{"formula": "(110)-oriented aluminum with 6.7 × 10¹⁴ oxygen atoms/cm² added to its bare surface", "case": "recoil ejection of O from the surface, T = 0 K, cell area A = 0.90 nm², E_recoil = 10.56 eV, outward and ⊥ surface, outermost O bound to 2 substrate Al atoms, single trajectory", "xc": "r2SCAN molecular dynamics", "height gained by the oxygen atom after 4.95 fs [Å]": 0.54, "height gained by the oxygen atom after 10.99 fs [Å]": 1.06, "height gained by the oxygen atom after 19.34 fs [Å]": 1.58, "height gained by the oxygen atom after 28.22 fs [Å]": 2.02, "height gained by the oxygen atom after 40.5 fs [Å]": 2.55, "height gained by the oxygen atom after 54.28 fs [Å]": 3.08}
{"formula": "bare wurtzite ZnO(101̄0)", "case": "recoil ejection of O from the surface, single recoil event of 8.016 eV, O knocked outward at 0° to the surface normal, starting 0.99 Å below the highest atom, 4 O-Zn bonds to the substrate, 1.34 nm² supercell at 0 K", "xc": "r2SCAN molecular dynamics", "height gained by the oxygen atom after 5.56 fs [Å]": 0.54, "height gained by the oxygen atom after 11.4 fs [Å]": 1.08, "height gained by the oxygen atom after 16.59 fs [Å]": 1.52, "height gained by the oxygen atom after 23.8 fs [Å]": 2.05, "height gained by the oxygen atom after 33.14 fs [Å]": 2.58, "height gained by the oxygen atom after 42.72 fs [Å]": 3.02}
{"formula": "initially bare TiN(100), with N replaced by 2 O at 8.4 per nm²", "case": "recoil ejection of O from the surface, single recoil event of 11.51 eV, O knocked outward at 0° to the surface normal, starting 0.21 Å below the highest atom, 3 O-Ti bonds to the substrate, 0.71 nm² supercell at 0 K", "xc": "r2SCAN molecular dynamics", "height gained by the oxygen atom after 4.63 fs [Å]": 0.54, "height gained by the oxygen atom after 9.63 fs [Å]": 1.07, "height gained by the oxygen atom after 14.37 fs [Å]": 1.51, "height gained by the oxygen atom after 21.11 fs [Å]": 2.03, "height gained by the oxygen atom after 29.07 fs [Å]": 2.54, "height gained by the oxygen atom after 38.3 fs [Å]": 3.04}